{"formula": "NaZn₂InTe₄", "sg": "No. 121", "case": "(101) slab", "xc": "r2SCAN", "γ_surf [J m-2]": 0.26}
{"formula": "BaGe₂O₅", "sg": "No. 64", "xc": "r2SCAN", "κ_ph,a (300 K, r2SCAN BTE) [W m⁻¹ K⁻¹]": 6.53, "lattice thermal conductivity along the b axis at 300 K (BTE, r2SCAN) [W m⁻¹ K⁻¹]": 5.24, "phonon thermal conductivity along the c axis at 300 K from r2SCAN Boltzmann transport calculations [W m⁻¹ K⁻¹]": 2.40, "phonon mean free path at 50% cumulative lattice thermal conductivity at 300 K (BTE, r2SCAN) [nm]": 37.0, "direction-averaged phonon thermal conductivity of the isotopically pure crystal at 300 K from the Boltzmann transport equation with r2SCAN [W m⁻¹ K⁻¹]": 4.76, "four-phonon scattering fraction for heat-carrying modes at 300 K from the Boltzmann transport equation with r2SCAN [%]": 5.0}
{"formula": "Gd4SiS3", "sg": "I4/mmm", "xc": "r2SCAN", "magnetic moment [μB per atom]": 0.00}
{"formula": "ordered Bi₂Te₁.₅S₁.₅", "sg": "No. 160", "xc": "vdW-DF-cx", "magnetic moment [μB per atom]": 0.00}
{"formula": "Y₃CuGeSe₇", "sg": "No. 173", "xc": "r²SCAN+rVV10", "lattice contribution to the thermal conductivity at 300 K, maximized over direction (Boltzmann equation, r2SCAN functional) [W m⁻¹ K⁻¹]": 1.52}
{"formula": "Tl₂Se", "sg": "No. 157", "xc": "HSE06+D3", "heat of formation [eV per atom]": -0.36, "expt.": "Tl2Se (phase not stated): formation enthalpy -22.12 kcal/mol (298 K)"}
{"formula": "GaO", "sg": "No. 44", "xc": "HSE06", "calculated E_g [eV]": 2.82}
{"formula": "BaCuSn₂", "sg": "No. 63", "case": "(131) slab", "xc": "PBEsol", "γ_surf [J m-2]": 0.64}